Computed values

Sc$_5$N$_4$ (scandium nitride) (R-3m, no. 166)
functional: vdW-DF3-opt2
density of states within about 0.2 eV of the Fermi energy: 0.294 states/eV per atom

AuZn (Pm-3m), on the lattice of AuCu
functional: DFT-LDA
density of states within about 0.2 eV of the Fermi energy: 0.224 states/eV per atom
average Fermi velocity: 15.40 10⁵ m/s

CaAg$_5$Si (calcium silver silicide) (P4/mmm, no. 123)
functional: DFT (PBEsol)
density of states within about 0.2 eV of the Fermi energy: 0.335 states/eV per atom

Zn-Ni-In compound ZnNi$_2$In (P6$_3$/mmc, no. 194)
functional: r2SCAN+rVV10
density of states within about 0.2 eV of the Fermi energy: 0.540 states/eV per atom

Ti$_3$Te$_4$ (titanium telluride) (R-3m, no. 166)
functional: rVV10
density of states within about 0.2 eV of the Fermi energy: 1.145 states/eV per atom
electron spin polarization in an energy window around E$_F$: 71.24 %
G$_{Hill}$: 13.55 GPa
Young's modulus E in the Hill approximation: 36.05 GPa
elastic constant C$_{11}$: 65.58 GPa
elastic constant C$_{12}$: 14.86 GPa

Ti-Ta-Mn-Ni compound TiTaMnNi (F-43m, no. 216), +1% biaxial strain in the (001) plane
functional: rev-vdW-DF2
density of states within about 0.2 eV of the Fermi energy: 1.107 states/eV per atom
average Fermi velocity: 2.798 10⁵ m/s
energy relative to the unstrained structure: 1.702 meV per atom
average in-plane normal stress (+ tensile, − compressive): 2.158 GPa

Hf-Pd-Cu-Ga compound HfPdCuGa$_2$ (I-4m2, no. 119), on the lattice of HfPdCuSi2
functional: r2SCAN meta-GGA
density of states within about 0.2 eV of the Fermi energy: 0.582 states/eV per atom

Ti-Zr-Ni compound Ti$_2$ZrNi (P4/mmm, no. 123)
functional: WC
density of states within about 0.2 eV of the Fermi energy: 0.987 states/eV per atom
average Fermi velocity: 2.682 10⁵ m/s